DFT results

gaseous C3H6Cl6Ge3 (SMILES [Cl][Ge]1([Cl])[CH2][Ge]([Cl])([Cl])[CH2][Ge]([Cl])([Cl])[CH2]1), from the crystal with space group P-1, 2 formula units per primitive cell, hypothetical packing copied from the Si analogue
functional: rev-vdW-DF2
dipole moment: 2.71 D
lowest harmonic frequency: 36 cm-1
mean Ge–Cl bond distance: 2.160 Å
mean Ge–C bond distance: 1.955 Å

polar orthorhombic (Pca21) HfO2 with uncompensated vacancies on 1.56% of the O sites, stress-free, Hf32O63 cell, uniform polarization reversal with oxygen crossing the cation planes, through Pbcm
functional: r2SCAN+rVV10
remark: not checked against measurements
energy barrier for polarization reversal: 158.5 meV per formula unit
ΔE between final and initial polarization states, E_final − E_initial, with dopants kept on their original sites: 0.0 meV per formula unit
Ps along c (ΔP/2): 67.4 μC cm⁻²

Si-H bond cleavage in Si(GeH3)(OH)2-H (SiGe cluster model) by aqueous HF2⁻, 3 extra explicit H2O, [etchant] = 1 M, associative pathway
functional: ωB97M-V/SMD//B3LYP-D4
remark: this method missed its lab check; the change with temperature is unreliable
overall free-energy barrier ΔG‡ (80 °C, largest climb from the reactants or any earlier minimum): 64.7 kJ/mol
log10 of the Eyring rate constant per bond (s⁻¹) at 80 °C and 1 M etchant: 3.3

a-InGaZnO4 at a low density of 4.75 g/cm³, Ga atom (bonded to 4 O; 3.85 Å from the defect) at interstitial H (charge -1; as a hydroxyl; nearest metals Zn at 2.5 Å, Zn at 2.5 Å, Zn at 3.2 Å, Ga at 3.6 Å and In at 3.6 Å)
functional: r2SCAN meta-GGA
remark: not checked against measurements; a learned potential made the glass; metals trap two of the electrons, and in HSE06 such forms are almost never as stable as charge +1; without the cell's charged background, about 0.2 eV higher per unit of positive charge; with the core hole its sign may differ
initial-state chemical shift of the Ga 1s binding energy from its mean in the defect-free film: -0.21 eV
Ga 1s binding energy shift without final-state effects, relative to the same atom in the absence of the defect: -0.19 eV

CH3CH2CH2CH3 on (010)-oriented NiSi with a mixed Ni/Si terminating layer (crystal axes chosen so that b < a < c)
functional: detailed balance with unit sticking on r2SCAN+rVV10//rev-vdW-DF2
remark: the same calculation in rev-vdW-DF2 missed its lab check on binding energies
lg(k_des/s⁻¹) at T = 200 °C: 11.1
lg(k_des/s⁻¹) at T = 300 °C: 11.8
lg(k_des/s⁻¹) at T = 400 °C: 12.3

CH3CNC(CH3)NC(CH2)CH2 adsorbed on Ni-terminated δ-Ni2Si(100) (axes b < a < c)
functional: rev-vdW-DF2
remark: this method missed its lab check
formation energy relative to CH4(g), NH3(g) and H2(g): 7.09 eV

wz-AlN:Zn,Hf with 16.7% Zn and 16.7% Hf as percentages of all cation sites, (0001) film, -3% biaxial strain, one Al32Zn8Hf8N48 SQS, single-domain
functional: DFT-LDA
remark: the same calculation in r2SCAN+rVV10 missed its lab check
effective piezoelectric coefficient d33,f of a clamped film along the film normal: 4.79 pm/V

hydrogenated amorphous silicon carbide (SiC:H) with 42% H (modelled as Si40C44H60), reaction Si-C + HF → Si-F + H-C of one molecule with one Si-C bond, lowest found in a search over such bonds
functional: PBE0-D3(BJ) on r2SCAN+rVV10 geometries
remark: barely checked against measurements; the glass is a bond-switching model; probably about 0.2 eV too low, to judge by coupled cluster on molecules
relative TS energy ΔETS (w.r.t. the gas-phase reactant and guest-free glass): 0.68 eV

orthorhombic Hf0.5Zr0.5O2(100) film on an amorphous SiO2 substrate, O atom (bonded to 2 Zr at 2.01 to 2.20 Å and 1 Hf at 2.11 Å; 3.0 Å from the defect's centre; 1.8 Å into the orthorhombic Hf0.5Zr0.5O2 from the interface) at an O vacancy (charge -1; spin moment 1 μB; 0.3 Å into the orthorhombic Hf0.5Zr0.5O2 from the interface) in a stack
functional: PBEsol ΔSCF on HSE06 geometries
remark: atoms' shifts narrowly missed their lab check; one small model of the interface; the alloy is an ordered stand-in; the mean of any spin-split line
core-level O 1s binding-energy shift (relative to the mean line inside the orthorhombic Hf0.5Zr0.5O2 without the defect): -0.24 eV

β-Ga2O3(-201) slab in vacuum (6 cation layers, bulk space group C2/m), 2 HCl adsorbed per side per 45 Å², (2×1) surface unit cell, indices of the 12.2 × 3.0 × 5.8 Å bulk cell
functional: r2SCAN+rVV10
remark: not checked against measurements; sensitive to the arrangement of H; the k-mesh can miss a band edge
ionization energy averaged over both surfaces: 7.53 eV
depth of the conduction band minimum below the vacuum level, averaged over both faces: 5.39 eV
theoretical band gap Eg (counting any surface states): 2.1 eV

α-cristobalite SiO2(101) with 4.9 single Si-OH groups per nm², etch step (*NH)2(*O)SiF + HF(g) + H2O(g) → (*NH)(*O)SiF2···*NH2 + H2O(g) (HF adding across the Si-N back bond, with H2O as the proton's relay; NH in place of two of the site's O neighbours), surface area of 1.63 nm² per cell
functional: rev-vdW-DF2//r2SCAN+rVV10
remark: r2SCAN+rVV10 missed its lab check on barriers; a better way to the gas may need less
overall barrier including desorption (largest rise from any state to a later one): 0.87 eV

Ru (0001), bare, reaction RuCpEt(CO)2 → C9H9O2Ru* + H* (by C-H scission; RuCpEt(CO)2 = dicarbonyl(cyclopentadienyl)(ethyl)ruthenium), A = 1.01 nm², P = 10 Pa
functional: transition-state theory on rev-vdW-DF2//r2SCAN+rVV10
remark: this method missed its lab check on sticking probabilities; a lower path may exist; with estimated vibrations
Arrhenius activation energy at 250 °C, relative to the adsorbed state: 0.06 eV
log10[k(250 °C)/s⁻¹] for the adsorbed precursor state reacting: 12.3
log10 of the reverse rate constant in s⁻¹ at 250 °C: 7.1
log10 of the probability of reaction per gas-surface collision at 250 °C: 0.0